When CO on the fluorinated anatase TiO2(001) surface (terminal F, 4.7 per nm²) (coverage 0.78 per nm², intact) is calculated with rev-vdW-DF2//r2SCAN+rVV10 (remark: not checked against measurements; the real surface's reconstruction is left out), the adsorption energy (negative if bound) is -0.17 eV.

When Ir impurity in Os (P63/mmc, No. 194) is calculated with optB86b-vdW on r2SCAN geometries (remark: the same calculation in r2SCAN missed its lab check on differences between solutes), the equilibrium activation energy of diffusion by vacancies, from its most stable site is 6.24 eV.

We ran HSE06 on r2SCAN geometries on a Ga atom (bonded to 4 O at 1.84 to 1.87 Å) (the lower in coupling of 2 such) in amorphous multicomponent oxide with In, Ga and Zn cations in a mole ratio of 1:2:1 (defect-free, quenched sample 7) (remark: such values missed their lab check; a learned potential made the glass; the sign means little, as η is near 1) and found that its quadrupole coupling C_Q of ⁷¹Ga is 10.2 MHz.

We ran r2SCAN+rVV10 on (Al,W)-codoped HfO2 in the non-polar Pbcn phase, with Al on 6.25% and W on 3.12% of cation sites (stress-free, one quasi-random Hf29Al2WO64 cell) (remark: not checked against measurements) and found that its shortest edge of the pseudocubic cell is 4.867 Å, its middle edge of the pseudocubic cell is 5.165 Å and its longest edge of the pseudocubic cell is 5.672 Å.

We ran rev-vdW-DF2 on the reaction Ru(PhEt)(chd)* → Ru(PhEt)* + chd* on Ru(10-11) (PhEt: ethylbenzene, chd: 1,3-cyclohexadiene) (remark: this method missed its lab check; an adsorbed state has a lower form, perhaps behind a barrier; only an estimate, as no saddle converged) and found that its activation barrier from the adsorbed reactant is 2.54 eV.

We ran DFT-r2SCAN on a S_C-P_Si pair in 4H-SiC (P63mc, No. 186) (4H polytype, charge +1, Cs symmetry, local vibrational mode: the 2nd highest of 3, mostly of atoms other than the defect's P, in a phonon gap) (remark: its lab check passed, but had no case like this) and found that its isotope shift of the harmonic wavenumber (¹³C in place of ¹²C at a C 1.81 Å from the defect's P) is -17.9 cm-1.

When a Te_Si-C_Si pair in Si (net spin 1 μB at charge +1 and 0 μB at charge 0) is calculated with HISS (remark: such barriers missed their lab check, and real ones can be far lower), the classical capture barrier from the configuration-coordinate curves (electron capture at charge +1) is 0.41 eV, the Marcus capture barrier (electron capture at charge +1) is 0.33 eV, the classical capture barrier from the configuration-coordinate curves (hole capture at charge 0) is 1.02 eV and the Marcus capture barrier (hole capture at charge 0) is 0.67 eV.

When the surface reaction RhH(PF3)4(ads) → RhH(PF3)3(ads) + PF3(ads) on CO-covered Rh(111) (5.7 CO per nm²) (1.57 nm² cell) is calculated with optB88-vdW//rev-vdW-DF2 (remark: the same calculation in rev-vdW-DF2 missed its lab check on clean surfaces' barriers; any barrier to entering the layer is left out), the energy of the transition state relative to the gas-phase reactant is -1.30 eV.

When one Cl2 molecule in GeS2 (amorphous) (at one cell's lowest site, centred 2.84 Å from the nearest atom of the undisturbed glass, closest contact Cl to S 2.61 Å) is calculated with PBE0-D3(BJ) on r2SCAN+rVV10 geometries (remark: not checked against measurements; a learned potential made the glass; for the intact gas, which may also react with the glass), the solution energy (from the free gas, negative if bound) is -0.40 eV.

We ran DFT-r2SCAN on diffusion of C along the boundary of a Σ7 (321)[-111] symmetric tilt bicrystal of fcc Ir (remark: this method missed its lab check) and found that its activation energy including any defect formation (along [-111]) is 0.69 eV, its activation energy including any defect formation (along [1-45]) is 1.12 eV, its activation energy in the easiest direction minus the bulk's is -0.86 eV and its activation energy in the easiest direction minus the bulk's, plus the segregation energy is -2.30 eV.

We ran DFT-r2SCAN on a N_O-La_Zr pair in baddeleyite (ZrO2) (charge 0, at a 4-fold site of O, C1 symmetry, local vibrational mode: the only one, mainly a stretch of O-N) (remark: its lab check passed, but had no case like this; may lie within the host's longitudinal optical band) and found that its harmonic wavenumber is 830 cm-1 and its harmonic wavenumber (¹⁵N in place of ¹⁴N at the defect's N) is 816 cm-1.

When CHCCHCHC adsorbed on Al/Cu-terminated η2-CuAl(001) (axes b < c < a) is calculated with RPBE//rev-vdW-DF2 (remark: the same calculation in rev-vdW-DF2 missed its lab check), the formation energy (against CH4(g) and H2(g)) is 8.01 eV.

When a Zn atom (bonded to 4 O at 1.86 to 2.04 Å) in amorphous GaZnO_x (Ga/Zn = 1/2) (defect-free, quenched sample 6) is calculated with DFT-r2SCAN (remark: such values missed their lab check; a learned potential made the glass), the quadrupole coupling C_Q of ⁶⁷Zn is -23.7 MHz and the field-gradient asymmetry η is 0.89.

When the prereactive complex in the gas-phase abstraction reaction of Ga(C2H5)3 with CF3 forming Ga(C2H4)(C2H5)2 and CHF3 (doublet) is calculated with r2SCAN-D4//ωB97X-D3(BJ) (remark: not checked against measurements), the enthalpy at 298 K relative to the separated reactants is -16.3 kJ/mol.

We ran r2SCAN ΔSCF on r2SCAN+rVV10 geometries on a surface Ru atom (bonded to 6 Al and 4 Ru, and to N of the adsorbate; 0.1 Å above the adsorbate-free surface's top heavy atom) beside intact adsorbed EtNH2 on bare (110) face of RuAl (coverage 1.00 per nm²) (remark: its lab check passed, but had no case like this; its calibration, in a metal, may not carry over) and found that its core-level Ru 3d5/2 binding energy (from the Fermi level, calibrated to one measured line) is 278.88 eV.

We ran TASK on the Ge dangling bond backed by Ge_2O, with added SH, in the interface region of HfO2 on a Ge(001) substrate (0.3 Å into the Ge from interface 2, the lower (001) face of Ge against HfO2) (remark: one site in one model; one charge is only metastable; a lower structure may be missing; a nearby site is lower; a lower state of another sort isn't counted; the same calculation in HSE06 missed its lab check) and found that its transition level above valence band of Ge (+1/0) is -1.02 eV.